Computed values

1. MgAu2O4 (I41): r2SCAN computed E_gap 1.86 eV
2. Sr2AuSb (Fm-3m): r²SCAN+rVV10 computed E_gap 0.80 eV
3. YRh3O6 (C2/m): HSE06 computed E_gap 3.34 eV
4. Sr2RuH6 (Fm-3m): DD-RSH-CAM with spin-orbit coupling computed E_gap 5.04 eV
5. BeGeP2 (P-4m2): HSE06 computed E_gap 1.04 eV
6. CoNi3Be5 (P-31m): r2SCAN computed E_gap 0.00 eV
7. K6Ta3Nb3O12(BO3)4 (Pm): HSE06 computed E_gap 3.87 eV
8. stannite Cu2CdSnSe4 (I-42m): r²SCAN+rVV10 computed E_gap 0.00 eV; vs experiment: band gap = 0.94 eV (stannite, direct)